First-principles data

1. Fe-Co-Pd-Ni compound Fe2Co3PdNi2 in #25: PBE volume 11.7 A^3/atom